Simulation summary

r²SCAN gives BeZn2SeTe2 (space group P3m1, no. 156) a harmonic average of the effective mass of holes over crystal directions of 0.279 m_0, a G_Hill of 31.50 GPa, an E_Hill of 79.89 GPa, an elastic stiffness coefficient c11 of 103.8 GPa and an elastic stiffness coefficient c12 of 34.99 GPa. GGA-PBEsol predicts that Sc2CrAu9 (space group P4/mmm) has a density of states N(E) averaged over approximately EF ± 0.4 eV of 0.635 states/eV per atom, a degree of spin polarisation around EF of 3.96 % and a max. atomic spin moment ms of 3.730 μ_B. PBEsol+SOC predicts that Ca2Ir3As4 (space group P4mm, no. 99) (with the lattice vectors of Ca2Co3As4) has a density of states N(E) averaged over approximately EF ± 0.2 eV of 0.396 states/eV per atom. r²SCAN gives a sheet of Sn4Se3Te a calculated band gap of 1.3 eV. r²SCAN predicts that BaCa3Pt6Cu2 (space group R3m, no. 160) has an a-axis length of 5.537 angstrom, a unit cell dimension c of 25.41 angstrom, a crystal density of 11.48 g cm⁻³ and a mean nearest-neighbor separation of 2.772 angstrom. GGA-PBEsol predicts that HoCsSe2 (space group R-3m, no. 166) has a net spin moment of 1.0 μB/atom. SevenNet-0 (machine-learned potential) predicts that Cr3CP (space group Cmcm, no. 63) has a mean atomic volume of 11 Å3/atom. vdW-DF-C09 gives Pt4AuCu5 (space group P4/mmm) a density of states N(E) averaged over approximately EF ± 0.2 eV of 0.682 states/eV per atom.